Simulation summary

| Compound | Symmetry | Case | Theory | Remark | Result | measured |
|---|---|---|---|---|---|---|
| ZnZrO3 | R3c | - | PBEsol | doubtful | directional harmonic mean hole mass ⟨1/mh*⟩⁻¹ 2.829 m₀ | - |
| ZnMgGe2O6 | C2/c | - | PBE+D3(BJ) | doubtful | directional harmonic mean hole mass ⟨1/mh*⟩⁻¹ 2.611 m₀ | - |
| AlRbGeO4 | P6_3 | - | PBE | doubtful | directional harmonic mean hole mass ⟨1/mh*⟩⁻¹ 2.403 m₀ | - |
| Al3GaPBi2Sb | Cm | - | PBEsol | doubtful: the gap is so narrow that the bands may be inverted | directional harmonic mean hole mass ⟨1/mh*⟩⁻¹ 0.062 m₀ | - |
| indium monotelluride | R3m | - | PBE+D3(BJ) | doubtful: the gap is so narrow that the bands may be inverted | directional harmonic mean hole mass ⟨1/mh*⟩⁻¹ 0.071 m₀ | InTe (tetragonal, I4/mcm): hole mass = 0.26 m_e |
| La3LuZr4O14 | R-3m | - | PBEsol | doubtful | directional harmonic mean hole mass ⟨1/mh*⟩⁻¹ 0.873 m₀ | - |
| Ga12TeS5Se6 | P31m | - | PBE+D3(BJ) | - | directional harmonic mean hole mass ⟨1/mh*⟩⁻¹ 0.283 m₀; Ga2TeSe–Ga2SSe mixing energy (P-6m2 endmembers as reference) -1.522 meV per atom | - |
| AlGaInAs3 | Imm2 | - | LDA | - | directional harmonic mean hole mass ⟨1/mh*⟩⁻¹ 0.082 m₀ | - |
| Mo3WS8 | Cm | free-standing 2D crystal, thickness of 2 layers | r²SCAN+D3(BJ) | - | directional harmonic mean hole mass ⟨1/mh*⟩⁻¹ 1.032 m₀ | - |
| Sc4InN5 | C2/m | - | PBEsol | - | directional harmonic mean hole mass ⟨1/mh*⟩⁻¹ 0.520 m₀; G_Hill 141.0 GPa; Young's modulus E in the Hill approximation 344.3 GPa | - |
| Ga2SeS | P63mc | sheet, 2 layers | PBE+D3(BJ) | - | directional harmonic mean hole mass ⟨1/mh*⟩⁻¹ 3.141 m₀ | - |
| CdMgCl2Br2 | Cm | - | RPBE+D3 | - | directional harmonic mean hole mass ⟨1/mh*⟩⁻¹ 1.166 m₀ | - |
| WCrLa4O12 | Amm2 | - | PBEsol | doubtful | directional harmonic mean hole mass ⟨1/mh*⟩⁻¹ 2.185 m₀ | - |
| BiSbTe3 | P2/m | - | PBE+D3 | doubtful: the gap is so narrow that the bands may be inverted | directional harmonic mean hole mass ⟨1/mh*⟩⁻¹ 0.077 m₀ | BiSbTe3 (R-3m): hole mass = 0.14 m_e (single crystal, cyclotron mass, field normal to sample surface, p-type metallic sample, Shubnikov-de Haas oscillations) |
| MoWTe4 | Cm | - | rev-vdW-DF2 | - | directional harmonic mean hole mass ⟨1/mh*⟩⁻¹ 1.300 m₀ | - |
| Ge2CO2 | I-4m2 | sheet, 3 layers | PBE+D3(BJ) | doubtful | directional harmonic mean hole mass ⟨1/mh*⟩⁻¹ 0.547 m₀ | - |